Simulation summary

r2SCAN with semicore states run on amorphous InGaZnO4 of low density (5.53 g/cm³), O atom (bonded to 1 In and 2 Ga at 1.82 to 2.20 Å), defect-free, quenched sample 1 (remark: such values missed their lab check; a learned potential made the glass) finished: ¹⁷O quadrupole coupling constant (C_Q) = 6.35 MHz